Calculated properties

r²SCAN predicts that Ca3Pd2 (R-3, No. 148) has a v_F of 4.26 10⁵ m/s.
r²SCAN gives ScCd7 (Cmcm) a v_F of 5.91 10⁵ m/s.
r²SCAN gives Zr5ZnSb3 (P6_3/mcm, No. 193) a v_F of 3.40 10⁵ m/s.
r²SCAN gives Sc2Ni2Sn (P4/mbm, No. 127) a v_F of 4.18 10⁵ m/s.
r²SCAN gives Y2Rh3Ga (R-3m, No. 166) a v_F of 4.84 10⁵ m/s.
r²SCAN gives Zr3Tl4 (P4/mbm, No. 127) a v_F of 2.62 10⁵ m/s.
r²SCAN predicts that Y2Sc3Pt2 (C2/c, No. 15) has a v_F of 1.68 10⁵ m/s.
r²SCAN gives PaNpCo2 (P2221) a v_F of 0.97 10⁵ m/s.
r²SCAN gives TiNiSi-type LaPtSn a v_F of 3.45 10⁵ m/s.
r²SCAN predicts that Co2SbAs (P-6m2, No. 187) has a v_F of 5.32 10⁵ m/s.